Crystal, Space group, Case, Theory, Work function Φ [eV]
Ca3Zn2Ga(11-20) slab, No. 164, 7.7 Å thick, PBEsol, 3.31
Zr2MoGe2(1 0 0) slab, No. 127, 13.6 Å thick, r2SCAN, 3.94